At the HSE06 + SOC level, electrons in AlZrSbO6 (P42nm) shows a peak thermoelectric power factor per relaxation time at 300 K of 4.7 ×10¹⁰ W/(m K² s), a peak thermoelectric power factor per relaxation time at 600 K of 15 ×10¹⁰ W/(m K² s) and a peak thermoelectric power factor per relaxation time at 900 K of 29 ×10¹⁰ W/(m K² s).

According to HSE06 + SOC, hole transport in tetragonal Al3AgAs2Se2 (No. 115) has a peak thermoelectric power factor per relaxation time at 300 K of 12 ×10¹⁰ W/(m K² s), a peak thermoelectric power factor per relaxation time at 600 K of 31 ×10¹⁰ W/(m K² s) and a peak thermoelectric power factor per relaxation time at 900 K of 46 ×10¹⁰ W/(m K² s).

According to DFT-HSE06, hole transport in rhombohedral ErRbO2 (No. 166) has a peak thermoelectric power factor per relaxation time at 300 K of 41 ×10¹⁰ W/(m K² s), a peak thermoelectric power factor per relaxation time at 600 K of 62 ×10¹⁰ W/(m K² s) and a peak thermoelectric power factor per relaxation time at 900 K of 70 ×10¹⁰ W/(m K² s).

According to HSE06 + SOC, hole transport in monoclinic InP3O9 (No. 9) (remark: The holes are so heavy that they may hop rather than move in bands, which the calculation assumes) has a peak thermoelectric power factor per relaxation time at 300 K of 5.3 ×10¹⁰ W/(m K² s), a peak thermoelectric power factor per relaxation time at 600 K of 6.1 ×10¹⁰ W/(m K² s) and a peak thermoelectric power factor per relaxation time at 900 K of 6.2 ×10¹⁰ W/(m K² s).